At the MACE-MPA-0 (machine-learned potential) level, In7P3As3Sb in No. 44 shows a modulus of rigidity (Hill average) of 22.12 GPa, a Young's modulus (Voigt–Reuss–Hill average) of 58.67 GPa, a Poisson's ratio νH in the Hill approximation of 0.326, a Vickers hardness HV from an empirical formula of 3.340 GPa, a longitudinal acoustic velocity (polycrystalline average) of 4.117 km s⁻¹ and a S-wave velocity of the polycrystalline material of 2.091 km s⁻¹.

According to PBEsol, Mo3Hf2Ta3C8 in No. 10 has a heat of formation of -0.52 eV per atom.

According to r²SCAN+D3(BJ), SnPt2Se6 in No. 12 (+1% strain applied along the [010] axis) has a unit-cell edge length a of 11.76 Å, a unit-cell edge length b of 3.784 Å, a lattice parameter c of 10.32 Å, a mass density of 7.735 g/cc, an average nearest-neighbor distance ⟨dNN⟩ of 2.529 Å and a smallest first-neighbour distance of platinum of 2.500 Å.

According to PBEsol, Cs2PF6 in No. 225 (remark: doubtful: the average over energy may be far from the value at the Fermi level itself, and can even change the other way) has a near-Fermi-level density of states (DOS, window half-width ≈ 0.2 eV) of 0.472 states/eV per atom.